Simulation summary

We ran r²SCAN on Mg8Ga2Sn [C2/m] and found that its bulk modulus is 45 GPa. We ran r²SCAN on LaNbGe3 [P6_3/mmc] and found that its bulk modulus is 109 GPa. We ran r²SCAN on ZrPt9Sn2 [P4/mmm] and found that its bulk modulus is 225 GPa. We ran r²SCAN on ScNi4Sn [F-43m] and found that its bulk modulus is 167 GPa. When Y2TiVO6 [P2_1/c] is calculated with r2SCAN+U, the bulk modulus is 186 GPa. We ran r2SCAN+U on BaNiIrO6 [P312] and found that its bulk modulus is 105 GPa. When LaMnFeO5 [Pbam] is calculated with r2SCAN+U, the bulk modulus is 175 GPa. We ran r2SCAN+rVV10 on Y4SnPTe2 [P2/m] and found that its bulk modulus is 68 GPa. We ran r2SCAN+rVV10 on RhTi2Se6 [C2/m] and found that its bulk modulus is 38 GPa. We ran r2SCAN+rVV10 on C5H3AgO3 [P2_1/c] and found that its bulk modulus is 22 GPa. When C2H14N6O6P2Zn [Fdd2] is calculated with r2SCAN+rVV10, the bulk modulus is 31 GPa. When Cu5GeP [P4/mmm] is calculated with r²SCAN, the bulk modulus is 137 GPa. When Nb3PdAu [I4mm] is calculated with r²SCAN, the bulk modulus is 188 GPa. When Co4Rh [I4/m] is calculated with r²SCAN, the bulk modulus is 213 GPa. We ran r²SCAN on V4FeRu5 [P4/mmm] and found that its bulk modulus is 247 GPa. We ran r²SCAN on Ni4Cu4Ga [I4/mmm] and found that its bulk modulus is 180 GPa. When Ti3NiIr2Zn2Al [Amm2] is calculated with r²SCAN, the bulk modulus is 176 GPa. We ran r2SCAN+rVV10 on Ca6P3N [R-3] and found that its bulk modulus is 44 GPa. When Pd3Au8 [C2/m] is calculated with r²SCAN, the bulk modulus is 163 GPa. When NaBS2O8 [P2/c] is calculated with r²SCAN, the bulk modulus is 33 GPa. When GdScSb [P4/nmm] is calculated with r2SCAN+rVV10, the bulk modulus is 73 GPa. We ran r²SCAN on ZrMn2Si2 [I4/mmm] and found that its bulk modulus is 156 GPa. We ran r²SCAN on La3NiAg [C2/m] and found that its bulk modulus is 38 GPa. We ran r²SCAN on HfZrNi [Fmmm] and found that its bulk modulus is 132 GPa. When NdAg2Ge2 [I4/mmm] is calculated with r²SCAN, the bulk modulus is 91 GPa. When K4SnSe4 [Pnma] is calculated with r2SCAN+rVV10, the bulk modulus is 17 GPa. When Mn2IrTe6 [P-31m] is calculated with r2SCAN+rVV10, the bulk modulus is 41 GPa. We ran r²SCAN on TlTa3O6(SeO3)2 [P-3m1] and found that its bulk modulus is 64 GPa. When Sc3Bi2Sb [Immm] is calculated with r2SCAN+rVV10, the bulk modulus is 68 GPa. We ran r²SCAN on Cu2Si2AsP3 [C2] and found that its bulk modulus is 95 GPa. When Cs3Cr2Cl9 [P6_3/mmc] is calculated with r2SCAN+U+rVV10, the bulk modulus is 16 GPa. When Ba3CrO5 [I4/mcm] is calculated with r2SCAN+U, the bulk modulus is 78 GPa.